Computed values

## rutile-type TiO2 with 2 substitutional Sc on the Ti sublattice and 1 vacancy on the O sublattice per 8-formula-unit cell, Imm2 configuration, lowest in energy of those found, (001) film with biaxial strain η = 0%
PBEsol results
remark: not checked against measurements
strain energy referenced to the fully relaxed, stress-free cell: 0.0 meV per formula unit
average in-plane stress (tensile positive): 0.0 GPa

## CaHfO3 perovskite, (111)-oriented film under +2% biaxial strain, space group P21/c
r2SCAN+rVV10 results
remark: not checked against measurements
strain energy referenced to the fully relaxed, stress-free cell: 36.3 meV per formula unit
average in-plane stress (tensile positive): 4.6 GPa

## rutile-type TiO2, pseudomorphic (101) layer, equibiaxial strain +3%, crystal symmetry P1
PBEsol results
remark: not checked against measurements
strain energy referenced to the fully relaxed, stress-free cell: 51.8 meV per formula unit
average in-plane stress (tensile positive): 8.0 GPa

## perovskite BaSnO3, (001) film at -2% biaxial strain, space group I4/mcm
PBEsol results
remark: not checked against measurements
strain energy referenced to the fully relaxed, stress-free cell: 47.3 meV per formula unit
average in-plane stress (tensile positive): -5.8 GPa

## rs-MgO (16-f.u. supercell, 1 Mg replaced with Be), Cm phase under -2% (001) epitaxial strain
PBEsol results
remark: not checked against measurements
strain energy referenced to the fully relaxed, stress-free cell: 14.5 meV per formula unit
average in-plane stress (tensile positive): -6.6 GPa

## rock-salt MgO with 2 Be for Mg in 16 formula units, one quasi-random cell, (001) film at +1% biaxial strain, space group P1
r2SCAN+rVV10 results
remark: not checked against measurements
strain energy referenced to the fully relaxed, stress-free cell: 3.1 meV per formula unit
average in-plane stress (tensile positive): 2.7 GPa

## rock-salt MgO with 1 Be for Mg in 16 formula units, (001) film clamped to the lattice of NbN, space group Cm
LDA results
remark: not checked against measurements
strain energy referenced to the fully relaxed, stress-free cell: 77.7 meV per formula unit
average in-plane stress (tensile positive): 12.0 GPa
applied biaxial strain (positive for tension): 5.11 %

## PbTiO3 perovskite, (001) film at 0% biaxial strain, space group Amm2
PBEsol results
remark: not checked against measurements
strain energy referenced to the fully relaxed, stress-free cell: 27.7 meV per formula unit
average in-plane stress (tensile positive): 0.5 GPa

## rutile-type TiO2 with 1 Hf substituted for Ti per 8 formula units, (110)-oriented film under +2% biaxial strain, space group C2/m
r2SCAN+rVV10 results
remark: not checked against measurements; for one orientation of the dopants; its symmetry isn't settled
strain energy referenced to the fully relaxed, stress-free cell: 32.2 meV per formula unit
average in-plane stress (tensile positive): 7.4 GPa

## rutile-type TiO2 with 2 substitutional Al on the Ti sublattice and 1 vacancy on the O sublattice per 8-formula-unit cell, most stable candidate in the search, +2% biaxially strained (110) layer with monoclinic Cm symmetry
r2SCAN+rVV10 results
remark: not checked against measurements
strain energy referenced to the fully relaxed, stress-free cell: 37.6 meV per formula unit
average in-plane stress (tensile positive): 9.1 GPa

## GdScO3 perovskite, (001)-oriented film under +1% biaxial strain, space group P21/m
PBEsol results
remark: not checked against measurements
strain energy referenced to the fully relaxed, stress-free cell: 9.8 meV per formula unit
average in-plane stress (tensile positive): 2.6 GPa

## rutile TiO2, (101) film clamped to the lattice of RhO2, space group P21/c
PBEsol results
remark: not checked against measurements
strain energy referenced to the fully relaxed, stress-free cell: 18.1 meV per formula unit
average in-plane stress (tensile positive): -5.6 GPa
in-plane misfit strain from the basal lattice constant (tensile positive): -2.74 %
in-plane film strain due to the mismatch in c (positive if tensile): 4.78 %

## rutile TiO2 with 1 Ge for Ti in 8 formula units, (101) film clamped to the lattice of IrO2, space group P-1
PBEsol results
remark: not checked against measurements
strain energy referenced to the fully relaxed, stress-free cell: 7.0 meV per formula unit
average in-plane stress (tensile positive): -2.1 GPa
in-plane misfit strain from the basal lattice constant (tensile positive): -2.26 %
in-plane film strain due to the mismatch in c (positive if tensile): 7.43 %

## perovskite (SrTiO3)_8 containing 4 substitutional Ba at Sr positions, one quasi-random cell, (001) film clamped to the lattice of SrRuO3, space group P42mc
r2SCAN+rVV10 results
remark: not checked against measurements; for one orientation of the dopants
strain energy referenced to the fully relaxed, stress-free cell: 5.2 meV per formula unit
average in-plane stress (tensile positive): -1.8 GPa
applied biaxial strain (positive for tension): -1.03 %

## perovskite (SrTiO3)_8 containing 4 substitutional Ca at Sr positions, one quasi-random cell, (001) film at +3% biaxial strain, space group Pm
PBEsol results
remark: not checked against measurements; the perovskite cell's tilts and polarity may come from its cation order; for one orientation of the dopants
strain energy referenced to the fully relaxed, stress-free cell: 53.4 meV per formula unit

## rutile-type TiO2, (100) film strained 50% of the way to the lattice of SnO2, space group Pnn2
PBEsol results
remark: not checked against measurements
strain energy referenced to the fully relaxed, stress-free cell: 72.9 meV per formula unit
average in-plane stress (tensile positive): 8.7 GPa
in-plane misfit strain from the basal lattice constant (tensile positive): 1.91 %
in-plane film strain due to the mismatch in c (positive if tensile): 4.63 %

## rutile-type TiO2 with 1 Zr substituted for Ti per 8 formula units, (101) film coherently strained to SnO2, space group P1
r2SCAN+rVV10 results
remark: not checked against measurements; for one orientation of the dopants
strain energy referenced to the fully relaxed, stress-free cell: 70.5 meV per formula unit
average in-plane stress (tensile positive): 9.0 GPa
in-plane misfit strain from the basal lattice constant (tensile positive): 2.63 %
in-plane film strain due to the mismatch in c (positive if tensile): 6.98 %

## SrZrO3 perovskite, (001)-oriented film under -2% biaxial strain, space group P21/m
PBEsol results
remark: not checked against measurements
strain energy referenced to the fully relaxed, stress-free cell: 51.2 meV per formula unit
average in-plane stress (tensile positive): -6.2 GPa

## rutile TiO2 with 1 Sn for Ti in 8 formula units, (001) film at 0% biaxial strain, space group C2/m
PBEsol results
remark: not checked against measurements
strain energy referenced to the fully relaxed, stress-free cell: 0.0 meV per formula unit
average in-plane stress (tensile positive): 0.0 GPa

## perovskite (SrTiO3)_4 containing 3 substitutional Ba at Sr positions, lowest arrangement found, (111) film at 0% biaxial strain, space group Pm
PBEsol results
remark: not checked against measurements; for one orientation of the dopants
strain energy referenced to the fully relaxed, stress-free cell: -0.3 meV per formula unit
average in-plane stress (tensile positive): -0.1 GPa

## Ruddlesden-Popper-type Sr5Ti4O13, (001) film at +1% biaxial strain, space group Cmc21
LDA results
remark: not checked against measurements; its symmetry isn't settled
strain energy referenced to the fully relaxed, stress-free cell: 46.9 meV per formula unit
average in-plane stress (tensile positive): 2.7 GPa

## BaTiO3 perovskite, film of Cm symmetry, (001) orientation, epitaxially clamped to SrMoO3
r2SCAN+rVV10 results
remark: not checked against measurements
strain energy referenced to the fully relaxed, stress-free cell: 5.4 meV per formula unit
average in-plane stress (tensile positive): -1.3 GPa
applied biaxial strain (positive for tension): -1.11 %

## perovskite BaZrO3, (111) film at +2% biaxial strain, space group R-3c
LDA results
remark: not checked against measurements
strain energy referenced to the fully relaxed, stress-free cell: 50.5 meV per formula unit
average in-plane stress (tensile positive): 5.9 GPa

## CaTiO3 perovskite, (001)-oriented Pm film, misfit strain u_m = -1%
PBEsol results
remark: not checked against measurements
strain energy referenced to the fully relaxed, stress-free cell: 10.9 meV per formula unit
average in-plane stress (tensile positive): -3.3 GPa

## SrTiO3 perovskite, (110)-oriented film, in-plane lattice parameters fixed to those of BaSnO3, space group Cc (No. 9)
r2SCAN+rVV10 results
remark: not checked against measurements
strain energy referenced to the fully relaxed, stress-free cell: 318.9 meV per formula unit
average in-plane stress (tensile positive): 12.7 GPa
applied biaxial strain (positive for tension): 5.74 %

## rutile TiO2 with 1 Al for Ti and 1 F for O in 8 formula units, lowest arrangement found, (110) film at +2% biaxial strain, space group P1
r2SCAN+rVV10 results
remark: not checked against measurements
strain energy referenced to the fully relaxed, stress-free cell: 39.4 meV per formula unit
average in-plane stress (tensile positive): 8.9 GPa

## BaTiO3 perovskite, (001)-oriented film under 0% biaxial strain, space group R3m
r2SCAN+rVV10 results
remark: not checked against measurements
strain energy referenced to the fully relaxed, stress-free cell: 0.1 meV per formula unit
average in-plane stress (tensile positive): 0.0 GPa

## rutile-type TiO2, (110) film strained 50% of the way to the lattice of WO2, space group Imma
r2SCAN+rVV10 results
remark: not checked against measurements
strain energy referenced to the fully relaxed, stress-free cell: 53.8 meV per formula unit
average in-plane stress (tensile positive): -2.6 GPa
in-plane misfit strain from the basal lattice constant (tensile positive): 3.31 %
in-plane film strain due to the mismatch in c (positive if tensile): -3.03 %

## rutile-type TiO2 with 1 substitutional Mg on the Ti sublattice and 1 vacancy on the O sublattice per 8-formula-unit cell, lowest-energy arrangement considered, (110) film with in-plane lattice parameters fixed to those of RuO2, SG P1
r2SCAN+rVV10 results
remark: not checked against measurements; for one orientation of the dopants
strain energy referenced to the fully relaxed, stress-free cell: 59.5 meV per formula unit
average in-plane stress (tensile positive): 1.0 GPa
in-plane misfit strain from the basal lattice constant (tensile positive): -2.88 %
in-plane film strain due to the mismatch in c (positive if tensile): 4.16 %

## perovskite SrTiO3 with 4 Ca for Sr in 8 formula units, one quasi-random cell, (001) film clamped to the lattice of SrRuO3, space group Pm
LDA results
remark: not checked against measurements; the perovskite cell's tilts and polarity may come from its cation order; for one orientation of the dopants
strain energy referenced to the fully relaxed, stress-free cell: 9.4 meV per formula unit

## rutile-type TiO2, film of Cm symmetry, (111) orientation, epitaxially clamped to IrO2
LDA results
remark: not checked against measurements; its symmetry isn't settled
strain energy referenced to the fully relaxed, stress-free cell: 35.4 meV per formula unit
average in-plane stress (tensile positive): -1.9 GPa
in-plane misfit strain from the basal lattice constant (tensile positive): -2.46 %
in-plane film strain due to the mismatch in c (positive if tensile): 7.55 %

## Ruddlesden-Popper-type Sr2TiO4, (001) film at -3% biaxial strain, space group Cmce
LDA results
remark: not checked against measurements
strain energy referenced to the fully relaxed, stress-free cell: 164.7 meV per formula unit
average in-plane stress (tensile positive): -8.5 GPa